Calculated properties

## PbSnSeTe in R3m
DFT-PBE results
lowest zone-centre optic mode frequency (negative when imaginary): 21.38 cm-1

## 4H-Ge
DFT-PBE results
lowest zone-centre optic mode frequency (negative when imaginary): 47.66 cm-1

## hcp Ir in P63/mmc, -1% biaxial strain in the (0001) plane
SevenNet-0 (machine-learned potential) results
lowest zone-centre optic mode frequency (negative when imaginary): 61.92 cm-1

## TaW5Mo2 in Pm
MACE-MPA-0 (machine-learned potential) results
lowest zone-centre optic mode frequency (negative when imaginary): 88.38 cm-1

## MnP-type NiSi in Pnma, at 10 GPa
PET-OMAD-S (machine-learned potential) results
lowest zone-centre optic mode frequency (negative when imaginary): 155.0 cm-1

## NiAs-type ScTe in P63/mmc
DFT-PBE results
lowest zone-centre optic mode frequency (negative when imaginary): 117.4 cm-1

## AuGaAlP3 in P3m1
PET-OMat-S (machine-learned potential) results
lowest zone-centre optic mode frequency (negative when imaginary): 56.71 cm-1

## Sn2GeSiO8 in Cmm2, -1.5% biaxial strain in the (010) plane
DFT-PBE results
lowest zone-centre optic mode frequency (negative when imaginary): 125.3 cm-1

## AlN in P63/mmc
rev-vdW-DF2 results
lowest zone-centre optic mode frequency (negative when imaginary): -42.21 cm-1

## SnCSi2O8 in C2
DFT-PBE results
lowest zone-centre optic mode frequency (negative when imaginary): 102.5 cm-1

## BiSbSe3, two-dimensional crystal
PET-MAD-S 1.6 (machine-learned potential) results
lowest zone-centre optic mode frequency (negative when imaginary): 41.25 cm-1

## LuBi2FeO6 in R3
PET-OMat-S (machine-learned potential) results
lowest zone-centre optic mode frequency (negative when imaginary): 74.77 cm-1

## TaNbMoP3 in P3m1
PET-MAD-S 1.6 (machine-learned potential) results
lowest zone-centre optic mode frequency (negative when imaginary): 126.8 cm-1

## MgGa2GeN4 in Pmm2
PET-MAD-S 1.6 (machine-learned potential) results
lowest zone-centre optic mode frequency (negative when imaginary): 144.0 cm-1

## WVS4 in P-6m2
rev-vdW-DF2 results
lowest zone-centre optic mode frequency (negative when imaginary): 31.82 cm-1

## GeSSe in P3m1
PET-MAD-S 1.6+D3(BJ) (machine-learned potential) results
lowest zone-centre optic mode frequency (negative when imaginary): 139.0 cm-1

## SiSn in Pmma, -1.6% biaxial strain in the (001) plane
DFT-PBEsol results
remark: doubtful
lowest zone-centre optic mode frequency (negative when imaginary): 31.95 cm-1

## HfWN2 in C2/m
PET-OMAD-S (machine-learned potential) results
lowest zone-centre optic mode frequency (negative when imaginary): 97.39 cm-1

## Nb2AsP in Imm2, +2% biaxial strain in the (001) plane
PET-OMAD-S (machine-learned potential) results
lowest zone-centre optic mode frequency (negative when imaginary): 145.9 cm-1

## fluorite CaF2
DFT (LDA) results
lowest zone-centre optic mode frequency (negative when imaginary): 281.2 cm-1
average electronic part of the relative permittivity: 2.374
lab value: electronic permittivity = 2.06 (fluorite, above 10^12 Hz)

## CsCl in Pm-3m, -1.5% biaxial strain in the (110) plane
PET-OMAD-S (machine-learned potential) results
lowest zone-centre optic mode frequency (negative when imaginary): 88.23 cm-1

## HfSi5C4Ge2 in Pmm2
PET-OMat-S (machine-learned potential) results
lowest zone-centre optic mode frequency (negative when imaginary): 39.26 cm-1

## PtAuSn2 in P-3m1
PET-OMat-S (machine-learned potential) results
lowest zone-centre optic mode frequency (negative when imaginary): 54.38 cm-1

## BaPbZr2O6 in Pmm2, -1% biaxial strain in the (001) plane
DFT-PBEsol results
lowest zone-centre optic mode frequency (negative when imaginary): 47.75 cm-1
average electronic part of the relative permittivity: 5.465
zero-frequency electronic refractive index (directional average): 2.338